DFT results

* ferroelectric LiNbO3, Bi_Li: hybrid DFT (HSE06) (remark: this charge state isn't settled) r_min(Bi–O), charge state q = +4 2.05 Å, Bi displacement from the ideal lattice site, charge state +4 0.01 Å, r_min(Bi–O), charge state q = +2 2.26 Å, Bi displacement from the ideal lattice site, charge state +2 0.28 Å